| formula | system | functional | remark | log10 of the reaction rate per free site in s⁻¹ from the gas at 1 Torr and 300 °C | log10 of the reaction rate per free site in s⁻¹ from the gas at 1 Torr and 400 °C | log10 of the reaction rate per free site in s⁻¹ from the gas at 1 Torr and 500 °C | log10[k(300 °C)/s⁻¹], starting from the adsorbed state | log10[k(400 °C)/s⁻¹], starting from the adsorbed state | log10[k(500 °C)/s⁻¹], starting from the adsorbed state |
|---|---|---|---|---|---|---|---|---|---|
| 2×1-reconstructed clean Ge(001) | reaction Si2H6(g) → SiH3* + SiH3* (dissociative adsorption; the two halves go to the two atoms of one dimer) at whichever two nearby dimer atoms give the lowest path (bare Ge and bare Ge), 2.56 nm² surface cell | transition-state theory on HSE06-D3(BJ)//r2SCAN+rVV10 | r2SCAN+rVV10 missed its lab check on barriers; a lower path may exist | -0.9 | -0.4 | -0.1 | 3.8 | 5.1 | 6.1 |